Calculated properties

formula  space group  functional  result
InNb3O9  P21  HSE06  computed least direct gap 4.42 eV
(001)-oriented tetragonal Zr2Cu surface  -  r2SCAN  work function 3.85 eV